clean Pt(111), one impact of a neutral 4 eV Xe atom, 45° off normal, 0 K slab, initial line of flight 1.09 and 1.00 Å from two Pt atoms of the top layer, depth z positive into the slab from the outermost host atom by r2SCAN molecular dynamics (remark: one trajectory, not a mean) -> Ek(slab) after 400.6 fs 0.77 eV, Ek(slab) after 442.6 fs 0.60 eV
the gas-phase dissociative electron attachment e⁻ + RuCl(NH2) → RuCl⁻ + NH2 by B2GP-PLYP-D3(BJ)//ωB97X-D3(BJ) (remark: not checked against measurements) -> 0 K thermochemical threshold energy 1.65 eV
OH-terminated amorphous HfO2 (6.7 OH nm⁻²), MoF6 adsorbed, supercell area of 1.19 nm² by transition-state theory on ωB97M-V//r2SCAN+rVV10 (remark: not checked against measurements; includes a rearrangement of the surface; one patch of a glass that a learned potential made) -> Arrhenius activation energy for molecular desorption (250 °C) 2.52 eV, decadic logarithm of the molecular desorption rate constant in s⁻¹ at 150 °C -12.6, decadic logarithm of the molecular desorption rate constant in s⁻¹ at 250 °C -6.8, decadic logarithm of the molecular desorption rate constant in s⁻¹ at 350 °C -2.9, decadic logarithm of the molecular desorption rate constant in s⁻¹ at 450 °C -0.2
the reaction AlH2Cl* → AlH2* + Cl* on Al/Rh-terminated RhAl(110) by harmonic transition-state theory on optB88-vdW//rev-vdW-DF2 (remark: the same calculation in rev-vdW-DF2 missed its lab check on barriers) -> 200 °C forward rate constant, log10(k/s⁻¹) 5.9, 300 °C forward rate constant, log10(k/s⁻¹) 7.0, 400 °C forward rate constant, log10(k/s⁻¹) 7.8, log10 of the backward rate constant in site⁻¹ s⁻¹ at 300 °C and unit coverages 12.3, log10 of the reaction probability per gas-surface collision at 300 °C 0.0
diamond cubic Si, boron-tin pair (B_Si–Sn_Si), charge -1, atom: Sn with 1 B at 2.29 Å and 3 Si at 2.56 Å, part of the defect by r2SCAN ΔSCF (remark: such values missed their lab check, which had only other elements; one k-point can split like atoms by about 0.3 eV) -> Sn 3d core-level shift with respect to Sn_Si in the 0 charge state -0.40 eV, initial-state contribution to the Sn 3d core-level shift relative to substitutional Sn on the Si site in charge state 0 -0.42 eV, final-state component of the Sn 3d CLS (vs. Sn_Si with q = 0) 0.02 eV
*RuOF → *RuO + *F on Ru(0001) predosed with boron to 23.6 atoms nm⁻², A = 1.02 nm² by RPBE//rev-vdW-DF2 (remark: the layer has a lower arrangement that the search missed; the surface itself rearranges; the search may have missed a lower arrangement of the layer; only an estimate, as no saddle converged) -> change in transition-state energy from the clean surface, with both energies relative to the gas -2.34 eV
adsorbate reaction BF* + H* ⟶ HF* + B* on the (110) surface of molybdenum by optB88-vdW//rev-vdW-DF2 (remark: not checked against measurements) -> reaction energy with each species adsorbed separately 2.08 eV
the gas-phase dissociative ionization e⁻ + Ta(NtBu)(OH)3 → Ta(OH)3⁺ + NtBu + 2 e⁻ by ωB97M-V//ωB97X-D3(BJ) (remark: not checked against measurements) -> 0 K thermochemical threshold energy 12.08 eV
elementary step Si3H8* → SiH3SiH2SiH2* + H* on the Ni-terminated (100) surface of δ-Ni2Si (axes b < a < c) by optB88-vdW//rev-vdW-DF2 (remark: the same calculation in rev-vdW-DF2 missed its lab check; the barrier may be too low, as DFT didn't follow the whole path; it probably has a faster way to split) -> transition-state energy referenced to the vapor-phase reactant -3.18 eV
short-circuited MoN(0001)/Hf0.5Zr0.5O2(111)/MoN(0001) capacitor with a polar Pca2_1 film and Mo-terminated electrodes, 6 cation planes in the ordered alloy film, lattice mismatch taken up by straining the NiAs-type MoN, sharp-interface monodomain model, polarization relative to the cubic fluorite parent by PBEsol on r2SCAN+rVV10 geometries (remark: not checked against measurements; the electrode is strained by up to 5.4%) -> out-of-plane electric field E_film (negative if opposed to the polarization P) -1.6 MV/cm
the aqueous cleavage of the Si-Si bond of SiHF2-SiH3 (a cluster model of silicon) by HF2⁻, 3 further explicit waters, etchant at 1 mol/L, associative path by PBE0-D3(BJ)/SMD//B3LYP-D4 (remark: this method missed its lab check; in ωB97M-V/SMD it lies below a neighboring minimum, so is no barrier from that side) -> Gibbs free energy change at 25 °C from the separated reactants to transition state 4 (in which 2 H transfers occur) 19.4 kJ mol⁻¹
hybrid organosilica glass (SiCOH) with CH2 substituted for one in four bridging oxygens (simulation cell Si32C16O48H32), reaction Si-C + NH3 → Si-NH2 + H-C of one molecule with one Si-C bond, single site chosen for a low-energy product: bond length 1.84 Å, Si under attack with 3 O and 1 C neighbors, departing C with 2 H and 2 Si neighbors and angles to the bond of 106°, 111° and 117° by rev-vdW-DF2 on r2SCAN+rVV10 geometries (remark: the same calculation in r2SCAN+rVV10 missed its lab check on reaction energies; the glass is a bond-switching model) -> ΔEr with respect to the isolated gas molecule and the empty glass host (exothermic if < 0) -0.58 eV
gas-phase dissociation BMe2Cl⁺ → BMe2 + Cl⁺ by ωB97M-V//ωB97X-D3(BJ) (remark: not checked against measurements) -> 0 K dissociation energy 8.14 eV
gas-phase reaction Al(CH3)3 → Al(CH2)(CH3) + CH4 by transition-state theory on CCSD(T)//PBE0-D3(BJ) with Lindemann falloff (remark: the same calculation in ωB97M-V missed its lab check on main-group rates) -> log10 of the pressure-dependent rate constant in s⁻¹ at 300 °C and 100 Pa of N2 -16.5
InGaZnO4 quenched into the amorphous state at 3 K ps⁻¹, Ga atom (bonded to 4 O at 1.81 to 1.89 Å), pristine structure from quench run 2 by r²SCAN (remark: such values missed their lab check; a learned potential made the glass) -> ⁷¹Ga quadrupole coupling constant (C_Q) 9.0 MHz, EFG asymmetry parameter η 0.86
reaction RhCl(CO)2* + Al* → Rh(CO)2* + AlCl* on the Rh(211) surface by optB88-vdW//rev-vdW-DF2 (remark: the same calculation in rev-vdW-DF2 missed its lab check; a lower path, on which other bonds change too, may exist) -> ΔE‡ from the separately adsorbed reactants 0.19 eV
the gas-phase silylation Ti(N(CH3)2)2Cl2 + SiH4 → Ti(N(CH3)2)(SiH3)Cl2 + HN(CH3)2 by transition-state theory with Eckart tunneling on ωB97M-V//ωB97X-D3(BJ) (remark: not checked against measurements) -> log10 of the ratio of reaction rate to collision rate at 100 °C in the high-pressure limit -25.3, log10 of the ratio of reaction rate to collision rate at 200 °C in the high-pressure limit -21.0, log10 of the ratio of reaction rate to collision rate at 300 °C in the high-pressure limit -18.1, log10 of the ratio of reaction rate to collision rate at 400 °C in the high-pressure limit -16.0
Al3Sc (Pm-3m), F trapped at a vacancy of Al by RPBE on rescaled r2SCAN geometries (remark: not checked against measurements) -> log10 of the vacancy concentration per host atom required to trap 50% of the F at 100 °C -16.5, log10 of the vacancy concentration per host atom required to trap 50% of the F at 400 °C -9.4, log10 of the vacancy concentration per host atom required to trap 50% of the F at 800 °C -6.0
the aqueous conversion of [Zn(SO4)2(H2O)4]²⁻ (octahedral, singlet, ligand bound by 2 sulfuryl O) to [Zn(SO4)2(H2O)3]²⁻ (square pyramidal, singlet, ligand bound by 2 sulfuryl O), balanced by liquid water; ligand, in any protonation state: sulfate by ωB97M-V/SMD//B3LYP-D4 with no outer waters (remark: not checked against measurements) -> standard-state Gibbs free energy change (25 °C) 3.9 kJ mol⁻¹
OH-terminated amorphous Al2O3 (7.2 OH nm⁻²), reaction O-H* + Si(nBu)(OH)3 → O-Si(nBu)(OH)2* + H2O (Si(nBu)(OH)3 = butyltrihydroxysilane), supercell area of 1.11 nm² by rev-vdW-DF2//r2SCAN+rVV10 (remark: r2SCAN+rVV10 missed its lab check on barriers; a lower path may exist; one patch of a glass that a learned potential made; the saddle covers only part of the step; the slab has a lower form) -> activation barrier from the adsorbed state 1.22 eV, transition-state energy relative to the separated reactants -0.64 eV
F at an interstitial site in amorphous In-Ga-Zn oxide (In:Ga:Zn = 4:1:1 at. ratio), site occupied as fluoride at defect charge -1, F bound 2.05 Å from Zn and 2.19 Å from In, electron chemical potential at the CBM, ½F2 reference state by HSE06 (relaxed in HSE06) (remark: a learned potential made the glass; not checked against measurements; one site in one model) -> energy of formation for charge state -1 -2.78 eV
amorphous InZnO_x (In/Zn = 2/1), O atom (bonded to 3 In at 2.05 to 2.34 Å), pristine structure from quench run 1 by r²SCAN (remark: such values missed their lab check; a learned potential made the glass) -> ¹⁷O QCC (C_Q) -4.19 MHz, EFG asymmetry parameter η 0.18
amorphous In-Ga-Zn-O (In:Ga:Zn = 3:1:1), 10 O atoms (those within 4 Å of the defect) at interstitial H (charge -1; as H on metal; nearest metals In at 1.7 Å, In at 2.1 Å, In at 3.1 Å, In at 3.5 Å and Ga at 4.0 Å) by r²SCAN (remark: not checked against measurements; a learned potential made the glass; usually not the lowest form at this charge; includes a lasting rearrangement of the glass; without the cell's charged background, about 0.2 eV higher per unit of positive charge) -> site-averaged initial-state O 1s CLBE shift relative to the same sites without the defect -0.03 eV
(101)-oriented α-cristobalite SiO2 with a single-silanol surface concentration of 4.9 × 10¹⁴ cm⁻², C atom (in CH3O3S; bonded to 3 H and S) of the adsorbed product of the step OH* + MeSO3H → O3SMe* + H2O, θ = 0.61 nm⁻² by HSE06 ΔSCF on r2SCAN+rVV10 geometries (remark: its lab check passed, but had no case like this; the product may have lower forms) -> C 1s core-level binding energy (CLBE, from the surface's pre-adsorption vacuum level, aligned to one measured peak) 291.85 eV
one W atom on free-standing monolayer 1H-WS2 with a vacancy of one W and all its six S neighbours, relaxed adsorbed position, 74 atoms per periodic cell of the sheet by r2SCAN+rVV10 -> highest occupied eigenvalue aligned to the electrostatic vacuum potential on the atom's side -5.63 eV, absolute LUMO level on the vacuum scale, atom side -5.29 eV
splitting of chemisorbed or physisorbed CHCHCHCCH into CHCHCCH* + CH* on aluminum-terminated θ-CuAl2(001) by rev-vdW-DF2 (remark: not checked against measurements) -> reaction energy with each species adsorbed separately 0.14 eV
ordered Hf0.5Zr0.5O2 (Pc), platinum at the hafnium position (Pt_Hf), total spin moment of 0 μB in the -2 charge state and 1 μB in the -3 charge state, with a metastable structure in the -2 charge state by HSE06 + one-dimensional multiphonon theory (remark: it has rearranged away from the named sites; one charge is never the lowest (negative U); other routes probably dominate; such values missed their lab check badly, and real capture can be far faster) -> electron capture cross-section σn at 300 K via direct multiphonon emission, defect charge q = -2 before capture 1.3e-19 cm², electron capture cross-section σn at 150 K via direct multiphonon emission, defect charge q = -2 before capture 1.3e-20 cm², electron capture cross-section σn at 450 K via direct multiphonon emission, defect charge q = -2 before capture 3.6e-19 cm², direct multiphonon rate coefficient for electron capture at T = 300 K into the defect with initial charge q = -2 1.2e-12 cm³/s, apparent activation energy for thermally activated electron capture, from σn(T) near 300 K, capture at charge -2 0.07 eV
one H substituting for O in amorphous In-Ga-Zn oxide (In:Ga:Zn = 1:2:1), site-averaged by DD-PBE0 (remark: a learned potential made the glass; not checked against measurements; leaves out levels buried in the valence band, so may be too shallow; some of its traps are shallow in r2SCAN, and may ionise in a larger cell) -> position of the filled Kohn-Sham defect state relative to the CBM, q = -1 -2.08 eV
TiSi2 (Fddd), free-standing 1.21 nm diameter [100] nanowire, bulk lattice parameters ordered a < b < c, periodic unit Ti13Si26 with 39 atoms by r²SCAN (remark: partly reconstructed from the ideal cut) -> average bond length change upon relaxation from the ideal cut 0.5 %, max. NW cross-sectional width (nucleus to nucleus) 11.2 Å
amorphous In-Ga-Zn-O (In:Ga:Zn = 2:1:1), O atom (bonded to 2 In and 2 Zn at 2.06 to 2.16 Å), pristine structure from quench run 2 by LAK on r2SCAN geometries (remark: such values missed their lab check; a learned potential made the glass) -> ¹⁷O QCC (C_Q) -2.08 MHz
dissociation of CoClBr2 into CoClBr and Br in the gas phase by B2GP-PLYP-D3(BJ)//ωB97X-D3(BJ) (remark: not checked against measurements) -> D_0 1.23 eV
O vacancy with added 2 F near the interface of amorphous SiO2 on amorphous InGaZnO4 (model 2), in the amorphous SiO2, 5.7 Å away from interface 1 by HISS (remark: one site in one model; not checked against measurements) -> ΔE_pass relative to F2 molecules, EF at mid-gap of a-InGaZnO4 (negative = exothermic) -8.85 eV, passivation reaction energy using 2 HF as the source and giving off H2 (negative for exothermic), with EF at mid-gap of amorphous InGaZnO4 -2.77 eV